| Formula | Case | Method | Remark | Initial-state contribution to the O 1s core-level shift relative to the substrate peak [eV] |
|---|---|---|---|---|
| aminated m-HfO2(001) surface with bridging NH2 and bridging OH coverages of 3.8 and 3.8 nm⁻², respectively | O atom (bonded to Ru; one of 3 alike) of intact adsorbed RuO4, coverage 0.95 per nm² | r2SCAN ΔSCF on r2SCAN+rVV10 geometries | its lab check passed, but had no case like this; the surface is metastable, as it has a lower form | 3.10 |
| (0001)-oriented hexagonal La2O3 with a hydroxylated surface carrying 10.0 OH sites per nm² | surface O atom (bonded to 5 La; 3.3 Å below the adsorbate-free surface's top heavy atom) beside reacted XeF2 (split into Xe (with no bond to the surface) and 2 × F (on La)), coverage 0.83 per nm² | r2SCAN ΔSCF on r2SCAN+rVV10 geometries | its lab check passed, but had no case like this; one of several forms of this termination; the surface is metastable, as it has a lower form; the substrate's O line converged slowly; other products may be lower | -0.08 |